DFT results

* Cu8In3Sn (space group R3m): r2SCAN mean Bader basin volume (Cu) 13.1 Å³, mean Bader basin volume (In) 17.7 Å³, mean Bader basin volume (Sn) 19.8 Å³
* Mg2O(SO4) (space group C2/m): r2SCAN mean Bader charge (Mg) 1.77 e, mean Bader charge (S) 4.12 e, mean Bader charge (O) -1.53 e
* HgFe(SCN)4 (space group I-4): r2SCAN formation energy 0.15 eV per atom
* Tb6Ni2Sn (space group Immm): r2SCAN bulk modulus 59 GPa
* LaPd3S4 (space group Pm-3n): r2SCAN shear modulus 35.8 GPa, Young's modulus 96.7 GPa, Poisson ratio 0.35, density 6.28 g/cm³, hydrostatic bulk modulus 108 GPa, universal anisotropy index 0.01
* ReCl6 (space group R-3): r2SCAN+rVV10 mean Bader charge (Re) 2.10 e, mean Bader charge (Cl) -0.35 e
* Cs2TcCl2F4 (space group C2/m): r2SCAN+rVV10 quadrupole coupling size (Tc) 22.3 MHz, highest NQR line (Tc) 3.68 MHz, field gradient Vzz (Cl) 14.2 ×10²¹ V/m², field gradient's asymmetry (Cl) 0.06, quadrupole coupling size (Cl) 28.1 MHz, highest NQR line (Cl) 14.1 MHz
* Sr2RhIrO8 (space group P-1): r2SCAN mean Bader charge (Sr) 1.67 e, mean Bader charge (Rh) 1.75 e, mean Bader charge (Ir) 2.43 e, mean Bader charge (O) -0.94 e
* AgIn3As2Te2 (space group P-4m2): r2SCAN+rVV10 interband ε2 (3 eV) 7.8, interband ε2 (5 eV) 11
* ordered La4Sb1.5P1.5 (space group C2): r2SCAN+rVV10 electrons per atom (filled shells, La 5d) 2.2, electrons per atom (filled shells, La 4f) 0.2, band centre from the Fermi level (filled shells, La 4f) -1.78 eV, electrons per atom (filled shells, Sb 5s) 1.4, band centre from the Fermi level (filled shells, Sb 5s) -9.24 eV, electrons per atom (filled shells, Sb 5p) 3.6
* Mg5Au2In2 (space group Cmce): r2SCAN mean Bader charge (Mg) 1.52 e, mean Bader charge (Au) -2.39 e, mean Bader charge (In) -1.40 e
* Fe2PtCu (space group Cmmm): r2SCAN states at the Fermi level per eV per atom of its element (Fe 3d) 0.61, states at the Fermi level per eV per atom of its element (Pt 5d) 0.23, states at the Fermi level per eV per atom of its element (Cu 3d) 0.11
* CsSrAsCl6 (space group P312): r2SCAN+rVV10 formation energy -1.83 eV per atom
* FrCuS (space group Cmcm): r2SCAN+rVV10 shifted to the HSE06 gap refractive index at long wavelengths 2.04, electronic permittivity 4.15, refractive index at 589 nm 2.18, birefringence at long wavelengths 0.327, birefringence at 589 nm 0.545, onset of direct absorption at 1 per μm 2.60 eV
* BaRu2Ge2 (space group I4/mmm): r2SCAN colour CIELAB (L*) 69, colour CIELAB (a*) -1, colour CIELAB (b*) 1, colour CIELAB (C*) 1
* LiBiO3 (space group Pccn): r2SCAN electrons per atom (filled shells, Bi 6s) 1.0, band centre from the valence band top (filled shells, Bi 6s) -8.62 eV, electrons per atom (filled shells, Bi 6p) 1.1, band centre from the valence band top (filled shells, Bi 6p) -3.76 eV, electrons per atom (filled shells, O 2p) 5.0, band centre from the valence band top (filled shells, O 2p) -1.82 eV
* Ag6AuSn (space group P-6m2): r2SCAN states at Fermi level with spin-orbit coupling 0.26 per eV per atom
* TlHgIrCl6 (space group P312): r2SCAN+rVV10 electron effective mass 0.76 electron masses
* ScCrRu4Ga2 (space group P4/mmm): r2SCAN (remark: metallic, and in good metals electrons carry most of the heat) bulk over shear modulus 2.37, longitudinal sound speed 6.01 km/s, transverse sound speed 3.12 km/s, mean sound speed 3.49 km/s, Debye temperature 432 K, minimum lattice thermal conductivity 1.2 W/(m K)
* PdPtZn2 (space group P4/mmm): r2SCAN absorption of a small sphere in water (400 to 700 nm) 22 μm²/μm³, absorption of a small sphere in water (700 to 1350 nm) 5.3 μm²/μm³
* Li3AgCl4 (space group Pmn21): r2SCAN formation energy -1.70 eV per atom
* KCaDyCl6 (space group P-31c): HSE06 (remark: 4f levels left out) theoretical band gap 6.81 eV
* K2BaFeO4 (space group I-4): r2SCAN+U mean Bader basin volume (K) 19.6 Å³, mean Bader basin volume (Ba) 25.6 Å³, mean Bader basin volume (Fe) 10.3 Å³, mean Bader basin volume (O) 17.5 Å³
* ordered MgBr0.5Cl1.5 (space group R-3m): r2SCAN+rVV10 hole mass (in the ab plane) 5.5 m_e, hole mass (along c) 0.73 m_e
* C9H14Br4 (space group P-1): r2SCAN+rVV10 energy above hull 92 meV/atom, cohesive energy 4.11 eV/atom, density 2.46 g/cm³
* K2Rh2GeO6 (space group C2/m): r2SCAN energy above hull 0.0 meV/atom, cohesive energy 4.54 eV/atom, density 5.19 g/cm³
* Au7Ga3 (space group P63mc): r2SCAN permittivity at 633 nm (ε1) -16, permittivity at 633 nm (ε2) 25
* Sr2MnRh4Ge3 (space group P-4m2): r2SCAN nearest neighbours (Rh–Ge) 2.48 Å, nearest neighbours (Mn–Rh) 2.52 Å, nearest neighbours (Sr–Rh) 3.25 Å
* Nb4MoSn2Si (space group I4/mcm): r2SCAN permittivity at 633 nm (ε1) 0.35, permittivity at 633 nm (ε2) 25
* Ba4P2Se (space group I41/amd): r2SCAN+rVV10 shifted to the HSE06 gap refractive index at 589 nm (across c) 3.11, refractive index at 589 nm (along c) 3.56
* YInO3 (space group R-3c): r2SCAN electron effective mass 0.44 electron masses
* Sc6FeGe2 (space group P-62m): r2SCAN field gradient Vzz (Fe) 0.56 ×10²¹ V/m², field gradient's asymmetry (Fe) 0.00, field gradient Vzz (Ge) 2.40 ×10²¹ V/m², field gradient's asymmetry (Ge) 0.00, quadrupole coupling size (Ge) 11.4 MHz, highest NQR line (Ge) 1.89 MHz